Simulation summary

Compound, System, Theory, "Vacuum level offset between the modified and unmodified surfaces (modified minus unmodified), referenced to the bulk-like region of the slab [eV]"
"hydroxylated monoclinic HfO₂ (001) surface with 7.6 bridging OH/nm², after uptake of 1.9 HCl/nm²", 1.05 nm² surface cell, RPBE//r2SCAN+rVV10, 0.49